First-principles data

1. LiAlTe2 (I-42d): an optimally tuned hybrid (PBE-based) tuned short-range exact-exchange admixture 40.4 %, Wannier function spread (tuning orbital) 2.79 Å²
2. monoclinic AlBiO₃ (Cm): an optimally tuned hybrid (PBE-based) tuned short-range exact-exchange admixture 22.4 %, Wannier function spread (tuning orbital) 1.75 Å²
3. KBaSb (Pnma): an optimally tuned hybrid (PBE-based) tuned short-range exact-exchange admixture 29.9 %, Wannier function spread (tuning orbital) 4.75 Å²
4. orthorhombic BaMo₂O₁₁Se₂ (Cmc2₁): an optimally tuned hybrid (PBE-based) tuned short-range exact-exchange admixture 26.4 %, Wannier function spread (tuning orbital) 0.98 Å²
5. cubic Ca₃AsCl₃ (Pm3̄m): an optimally tuned hybrid (PBE-based) tuned short-range exact-exchange admixture 35.6 %, Wannier function spread (tuning orbital) 4.05 Å²
6. monoclinic TaBiSr₂O₆ (P2₁/c): an optimally tuned hybrid (PBE-based) tuned short-range exact-exchange admixture 22.9 %, Wannier function spread (tuning orbital) 1.29 Å²
7. rhombohedral Al₂MgSe₄ (R3̄m): an optimally tuned hybrid (PBE-based) tuned short-range exact-exchange admixture 38.9 %, Wannier function spread (tuning orbital) 2.24 Å²
8. K2NiF4-type PbBa₂O₄: an optimally tuned hybrid (PBE-based) tuned short-range exact-exchange admixture 18.6 %, Wannier function spread (tuning orbital) 1.41 Å²
9. rhombohedral NbLiN₂ (R3̄m): an optimally tuned hybrid (PBE-based) tuned short-range exact-exchange admixture 11.8 %, Wannier function spread (tuning orbital) 1.96 Å²
10. tetragonal CdAg₂O₄ (I4₁/a): an optimally tuned hybrid (PBE-based) tuned short-range exact-exchange admixture 13.0 %, Wannier function spread (tuning orbital) 1.06 Å²
11. cubic HfBa₂GeO₆ (Fm3̄m): an optimally tuned hybrid (PBE-based) tuned short-range exact-exchange admixture 24.7 %, Wannier function spread (tuning orbital) 1.46 Å²
12. trigonal CuLi₅S₃ (P3m1): an optimally tuned hybrid (PBE-based) tuned short-range exact-exchange admixture 28.0 %, Wannier function spread (tuning orbital) 0.60 Å²